Within ωB97X-D3(BJ), the homogeneous gas-phase protolytic reaction between WOClI$_{3}$ and HI producing WOI$_{4}$ and HCl is found to have a new W–I bond length in the first product of 2.63 angstrom, a MBO(W–I) for the new bond in the first product of 1.11, a Hirshfeld stockholder charge on the first product's tungsten atom of 0.48 e, an interatomic distance R(H-Cl) of the newly created bond in the second product of 1.28 angstrom and a Mayer bond index for the H-Cl bond formed in the second product of 0.99.